{"formula": "N dangling bond bonded to three Ga in the HfO₂/GaN(0001) interfacial region", "case": "1.1 Å into the GaN from interface 2, the N face, (000-1), of GaN against HfO2, total charge +1, reaction: N-H + H on an anion → bare N + H2", "xc": "HSE06 hybrid DFT", "remark": "one path at one site in one model; the bonds that change differ from those named; may include a change elsewhere in the stack; not checked against measurements", "initial-state energy relative to an isolated neutral dangling bond, gas-phase H₂ and a hole at the valence-band maximum of GaN [eV]": -4.54}